First-principles data

PbCd4S4Se [I-4m2] (biaxially strained by -3% in the (100) plane) was studied in DFT-LDA, where its calculated band-gap energy equals 0.93 eV. HfSnS2Se2 [Pm] (external pressure of 2 GPa) was studied in PBE+D3(BJ), where its calculated band-gap energy equals 0.00 eV. Within HSE06@PBE, Cs3BiSbBr9 [P3m1] (+1.12% [11-20]/[1-100] shear strain) is found to have a calculated band-gap energy of 2.75 eV. Within GGA-PBE, HgCdOSe [P3m1] is found to have a calculated band-gap energy of 0.00 eV. Cu2MnSn [Cmcm] (biaxially strained by -1.5% in the (100) plane) was studied in SCAN, where its calculated band-gap energy equals 0.00 eV. Ba2HfZrO6 [P4/mmm] was studied in GGA-PBEsol, where its calculated band-gap energy equals 3.24 eV. cubic perovskite CsCdF3 [Pm-3m] (biaxially strained by +1% in the (001) plane) was studied in DFT-LDA, where its calculated band-gap energy equals 2.89 eV. Within GFN1-xTB (tight binding), W2MoReS8 [P-6m2] (remark: doubtful: it relaxed to a cell whose proportions differ from the given one's by over 8%) is found to have a calculated band-gap energy of 0.00 eV.